DFT results

Compound & Symmetry & System & Functional & Calculated energy gap [eV] & lab value \\
\hline
GeSnSe₄ & - & two-dimensional crystal, on the lattice of HfSnSe4 & hybrid DFT (HSE06) & 0.78 & - \\
wurtzite AlSb & - & -1.5% biaxial strain in the (0001) plane & DFT-PBE & 1.02 & unstrained AlSb (F-43m): band gap 1.62 eV (300 K) \\
CdGe₂SnO₅ & P3m1, #156 & - & hybrid DFT (HSE06) & 0.00 & - \\
Ga3B5N6P2 & P3m1 & on the lattice of Al3B5N6P2 & hybrid DFT (HSE06) & 0.00 & - \\